Calculated properties

Task: estimate the DFT (PBEsol) result for TaNbCo6 (space group P4/mmm).
Answer: density of states within about 0.2 eV of the Fermi level 0.984 states/eV per atom

Q: What does HSE06@PBE give for ordered Hg0.25Zn0.75S (space group No. 8)?
A: The computed band gap is 2.30 eV.

Task: estimate the PET-OMat-S (machine-learned potential) result for InGaAlN3 (space group P3m1) (+2.25% biaxial strain in the (0001) plane, other dimensions held).
Answer: energy relative to the unstrained cell 13.96 meV/atom and mean in-plane stress, positive in tension 7.410 GPa

Task: estimate the DFT-LDA result for zinc-blende SiGe (space group F-43m) (at 4 GPa).
Answer: volume 19.9 Å³ per atom

Task: estimate the TPSS result for RbCuTiN2 (space group No. 115) (+3% uniaxial strain along [100], other dimensions held).
Answer: computed band gap 0.64 eV

Task: estimate the PBE+D3(BJ) result for ordered NbMoSe2.5Te1.5 (space group No. 6) (+0.8% uniaxial strain along [001]).
Answer: density of states within about 0.4 eV of the Fermi level 0.443 states/eV per atom, energy relative to the unstrained cell 0.168 meV/atom and uniaxial stress, positive in tension 0.382 GPa

Q: What does DFT (PBEsol) give for AsMn2SbO6 (space group No. 160) (+1.5% biaxial strain in the (0001) plane)?
A: The density of states within about 0.2 eV of the Fermi level is 0.154 states/eV per atom, the spin polarisation near the Fermi level is 100 % and the largest spin moment on one atom is 3.709 μB.

Task: estimate the optB88-vdW result for Zr2CoRuNi2Si4 (space group C222).
Answer: computed band gap 0.00 eV

Q: What does DFT (PBEsol) give for KSc3VP4 (space group No. 215) (-1.2% biaxial strain in the (001) plane)?
A: The density of states within about 0.2 eV of the Fermi level is 1.076 states/eV per atom, the energy relative to the unstrained cell is 1.275 meV/atom and the mean in-plane stress, positive in tension is -0.735 GPa.

Task: estimate the DFT (PBE) result for V2N (space group No. 164).
Answer: density of states within about 0.2 eV of the Fermi level 0.552 states/eV per atom and mean Fermi velocity 4.026 10⁵ m/s

Task: estimate the PBE+U result for MnZn4S5 (space group No. 156) (P3m1 order with 20% unlike pairs).
Answer: largest spin moment on one atom 4.545 μB

Task: estimate the DFT (PBEsol) result for Nb3Ru2Al7 (space group No. 69) (-1.5% biaxial strain in the (100) plane).
Answer: density of states within about 0.4 eV of the Fermi level 0.690 states/eV per atom, energy relative to the unstrained cell 6.941 meV/atom and mean in-plane stress, positive in tension -4.677 GPa

Q: What does vdW-DF give for Zr2N2O (space group No. 139) (remark: doubtful)?
A: The hole mass (harmonic mean over directions) is 0.684 m_e.

Q: What does PW91 give for RuCoCu4Al6 (space group No. 10) (at 3 GPa)?
A: The density of states within about 0.4 eV of the Fermi level is 0.436 states/eV per atom.

Task: estimate the DFT (PBE) result for spinel Co3O4 (+3.6% shear strain between [001] and [110]).
Answer: mean distance to the nearest neighbour 1.924 Å, shortest distance from Co to its first shell of neighbours 1.921 Å and longest distance from Co to its first shell of neighbours 1.940 Å

Task: estimate the r2SCAN meta-GGA result for ordered Hf0.25Zr0.25Ti0.5O2 (space group No. 21) (+3% uniaxial strain along [010]).
Answer: lattice constant a 5.455 Å, lattice constant b 10.42 Å, lattice constant c 5.456 Å, density 5.285 g/cm³, mean distance to the nearest neighbour 1.990 Å and shortest distance from Hf to its first shell of neighbours 2.012 Å

Q: What does DFT-LDA give for tetragonal WSi2?
A: The density of states within about 0.2 eV of the Fermi level is 0.083 states/eV per atom.

Task: estimate the DFT (PBEsol) result for PbMgFeH6 (space group No. 216).
Answer: volume 9.1 Å³ per atom

Q: What does vdW-DF give for Rh2S3 (space group No. 167) (at 6 GPa)?
A: The lowest optical phonon at the zone centre (negative if imaginary) is 151.8 cm⁻¹.

In experiments on KTaO3 (perovskite, Pm-3m), the electron mass is 0.69 m_e.
Q: What does DFT (PBE) give for KTaO3 (space group R3m)?
A: The mean electron effective mass is 0.47 electron masses.

Task: estimate the r2SCAN+D3(BJ) result for H2TeO4 (space group No. 19).
Answer: volume 11.0 Å³ per atom

Q: What does PBEsol+D3(BJ) give for Rb4Si2GeCS2 (space group Cm) (+1.6% uniaxial strain along [100])?
A: The mean electron effective mass is 0.62 electron masses.

Q: What does DFT (PBE) give for Ta4Mo2RuCo (space group R-3m) (+2% biaxial strain in the (0001) plane, other dimensions held)?
A: The density of states within about 0.2 eV of the Fermi level is 0.442 states/eV per atom, the spin polarisation near the Fermi level is 46.23 % and the largest spin moment on one atom is 1.159 μB.

Q: What does PET-OMat-S (machine-learned potential) give for Li3Hg (space group Fm-3m) (remark: without LO-TO splitting)?
A: The highest zone-center phonon frequency is 348 cm⁻¹.